harmonic transition-state theory on RPBE//rev-vdW-DF2 run on reaction MoHCp2* → MoCp2* + H* on Mo/Si-terminated tetragonal MoSi2(110) finished: 200 °C forward rate constant, log10(k/s⁻¹) = 7.6, 300 °C forward rate constant, log10(k/s⁻¹) = 8.6, 400 °C forward rate constant, log10(k/s⁻¹) = 9.4, log₁₀(k_−1/s⁻¹), reverse step, per site with θ = 1 for each reacting adsorbate, T = 300 °C = 7.7
DFT (r2SCAN) run on W5Si3 (I4/mcm), off-center N on W's site, the 4b W site finished: defect relaxation volume (192-site supercell) = -3.6 Å^3, nearest defect atom–Si distance = 1.84 angstrom, distance of the N defect atom from the centre of its site = 1.37 angstrom, Q_Bader(N), defect atom = -1.65 e
hybrid DFT (HSE06) run on cubic strontium titanium trioxide (Pm-3m), Mo interstitial (Mo_i), with the pure elements as reservoirs (remark: a lower state may be missing; a hybrid suits this metal reservoir poorly; not checked against measurements) finished: midgap formation energy = 1.45 eV, equilibrium charge state for a mid-gap Fermi level = 5 e, energy of formation for net charge +5 with the electron chemical potential at the VBM = -6.88 eV, energy of formation for net charge +4 with the electron chemical potential at the VBM = -4.76 eV, energy of formation for net charge +2 with the electron chemical potential at the VBM = 0.48 eV, energy of formation for net charge +1 with the electron chemical potential at the VBM = 3.32 eV
DFT (r2SCAN) run on amorphous InGaZnO4 with a low mass density of 4.75 g cm⁻³, Ga atom (bonded to 4 O at 1.80 to 1.90 Å), defect-free, quenched sample 6 (remark: such values missed their lab check; a learned potential made the glass) finished: NQCC C_Q for Ga-71 = -18.2 MHz, quadrupolar asymmetry parameter ηQ = 0.08
r2SCAN+rVV10 run on clean α-Al2O3(0001), C atom (in CH3Zn; bonded to 3 H and Zn) of reacted ZnMe2 (split into CH3Zn (on O) and CH3 (on Al)), coverage 0.73 per nm² (remark: other products may be lower) finished: length of the C–H bond = 1.09 angstrom, length of the C–Zn bond = 1.92 angstrom, Δz above the uppermost heavy atom of the adsorbate-free surface = 3.2 angstrom
optB88-vdW//rev-vdW-DF2 run on adsorbed SiCl4 on Si-terminated CoSi2(111) (remark: the same calculation in rev-vdW-DF2 missed its lab check) finished: binding energy to the surface (negative if bound) = -0.51 eV, formation energy relative to HCl(g), SiH4(g) and H2(g) = -3.77 eV
r2SCAN + dilute-defect thermodynamics with r2SCAN vibrations run on CaSi2 (R-3m), Ca vacancy (remark: this method missed its lab check on diffusion in compounds) finished: lg cd at thermal equilibrium, 400 °C, stoichiometric material, cd per lattice site = -6.9, log₁₀ of the thermal-equilibrium defect concentration per lattice site at 400 °C for an 0.2 at.% Ca excess = -15.8, log₁₀ of the thermal-equilibrium defect concentration per lattice site at 400 °C for an 0.2 at.% Si excess = -2.5
rev-vdW-DF2 run on Hf in place of one Rh atom 1.8 Å below the Rh(100) surface (remark: this method missed its lab check on pure metals) finished: substitutional energy of Hf at the Rh site (μ_Hf and μ_Rh from the pure solids) = -2.74 eV, segregation energy ΔE_seg referenced to a like site 3.7 Å beneath the surface (negative values favour this site) = -0.45 eV